Computed values

We ran MACE-MPA-0 (machine-learned potential) on the (100) surface of calcium carbonate-IIIb (8.7 Å thick layer) and found that its surface energy per unit area is 0.49 J m-2. In the lab, CaCO3 (R-3c) shows a surface energy of 0.23 J/m² (single crystal, solid-vapour).

We ran SevenNet-0 (machine-learned potential) on the (110) surface of cubic IrCoCuAl [No. 216] (6.2 Å thick layer) and found that its surface energy per unit area is 2.13 J m-2.

When the (010) surface of monoclinic SrS2 (strontium disulfide) [No. 15] (4.5 Å thick layer) is calculated with PBEsol, the surface energy per unit area is 0.66 J m-2.

When the (110) surface of cubic TiCrIrZn [No. 216] (10.7 Å thick layer) is calculated with LDA (remark: doubtful: it includes the strain energy of another functional's geometry), the surface energy per unit area is 2.52 J m-2.

We ran LDA on the (100) surface of tetragonal Cd2SeTe [No. 129] (6.2 Å thick layer) (remark: doubtful: it includes the strain energy of another functional's geometry) and found that its surface energy per unit area is 0.73 J m-2.

We ran PET-OMAD-S (machine-learned potential) on the (110) surface of B2 ScPt (11.5 Å thick layer) and found that its surface energy per unit area is 1.23 J m-2.

When the (10-10) surface of hexagonal MgSc2B6 [No. 191] (9.3 Å thick layer) is calculated with PET-OMat-S (machine-learned potential), the surface energy per unit area is 2.79 J m-2.

We ran r2SCAN+rVV10 on the (110) surface of monoclinic Pb3SSeTe [No. 11] (7.7 Å thick layer) (remark: doubtful: it includes the strain energy of another functional's geometry) and found that its surface energy per unit area is 0.34 J m-2.

When the (10-10) surface of hexagonal Fe3Al2Si [No. 194] (12.4 Å thick layer) is calculated with r2SCAN, the surface energy per unit area is 1.92 J m-2.

When the (100) surface of orthorhombic Lu2TlF7 [No. 65] (13.7 Å thick layer) is calculated with HSE06, the surface energy per unit area is 0.37 J m-2.

We ran BLYP on the (100) surface of tetragonal SrIr2Si2 [No. 139] (4.1 Å thick layer) (remark: doubtful: it includes the strain energy of another functional's geometry) and found that its surface energy per unit area is 1.24 J m-2.

We ran EAM (force field) on the (100) surface of orthorhombic Co5Cu2 [No. 71] (3.7 Å thick layer) and found that its surface energy per unit area is 2.16 J m-2.

We ran PET-MAD-S 1.6 (machine-learned potential) on the (010) surface of orthorhombic SnZrS3 [No. 62] (5.5 Å thick layer) and found that its surface energy per unit area is 0.61 J m-2.

When the (101) surface of tetragonal W3MoCr2 [No. 123] (11.6 Å thick layer) is calculated with MACE-MPA-0 (machine-learned potential), the surface energy per unit area is 3.46 J m-2.

We ran PBEsol+D3(BJ) on the (100) surface of InSbSe3 [Pnma] (10.1 Å film) (remark: doubtful: it includes the strain energy of another functional's geometry) and found that its surface energy per unit area is 0.64 J m-2.

We ran PBEsol on the (110) surface of tetragonal TiCo2Al3 [No. 123] (7.9 Å thick layer) and found that its surface energy per unit area is 2.23 J m-2.

We ran r2SCAN on the (110) surface of Nb2RhCo [P4/mmm] (5.9 Å film) and found that its surface energy per unit area is 2.50 J m-2.

We ran r2SCAN on the (110) surface of ZrWO4 [I41/amd] (7.0 Å film) and found that its surface energy per unit area is 1.17 J m-2.

We ran SG4 on the (001) surface of orthorhombic MgY2 [No. 63] (13.5 Å thick layer) (remark: doubtful: it includes the strain energy of another functional's geometry) and found that its surface energy per unit area is 1.07 J m-2.

We ran PBEsol on the (110) surface of TaCo2Al [Fm-3m] (6.2 Å film) and found that its surface energy per unit area is 2.39 J m-2.

When the (110) surface of Mn3Fe4 [C2/m] (3.8 Å film) is calculated with HSE06 (remark: doubtful: it includes the strain energy of another functional's geometry), the surface energy per unit area is 2.06 J m-2.

We ran r2SCAN on the (11-20) surface of rhombohedral SnHgS2 [No. 166] (7.3 Å thick layer) and found that its surface energy per unit area is 0.31 J m-2.

We ran HSE06 on the (100) surface of orthorhombic CaPdCd [No. 62] (10.8 Å thick layer) (remark: doubtful: it includes the strain energy of another functional's geometry) and found that its surface energy per unit area is 1.04 J m-2.

When the (10-10) surface of ZrIrP [P-62m] (5.5 Å film) is calculated with r2SCAN, the surface energy per unit area is 2.16 J m-2.

When the (100) surface of monoclinic Y3Ag8 [No. 12] (9.1 Å thick layer) is calculated with PBEsol, the surface energy per unit area is 1.22 J m-2.

We ran HSE06 on the (110) surface of tetragonal Ta4Ru3Al [No. 123] (8.5 Å thick layer) (remark: doubtful: it includes the strain energy of another functional's geometry) and found that its surface energy per unit area is 2.13 J m-2.

When the (010) surface of orthorhombic WSi2C3 [No. 44] (9.6 Å thick layer) is calculated with BLYP (remark: doubtful: it includes the strain energy of another functional's geometry), the surface energy per unit area is 1.43 J m-2.

We ran PBEsol on the (11-20) surface of hexagonal ScTaN2 [No. 194] (6.1 Å thick layer) and found that its surface energy per unit area is 3.09 J m-2.

We ran PET-OMat-S (machine-learned potential) on the (11-20) surface of rhombohedral CaTiSb2 [No. 160] (8.1 Å thick layer) and found that its surface energy per unit area is 0.61 J m-2.

When the (11-20) surface of rhombohedral Nb2CSb [No. 166] (8.2 Å thick layer) is calculated with PBEsol, the surface energy per unit area is 2.14 J m-2.

When the (001) surface of tetragonal Pd2Te [No. 139] (16.5 Å thick layer) is calculated with vdW-DF3-opt2, the surface energy per unit area is 1.41 J m-2.

When the (010) surface of monoclinic Pb4SSe3 [No. 12] (10.7 Å thick layer) is calculated with r2SCAN, the surface energy per unit area is 0.45 J m-2.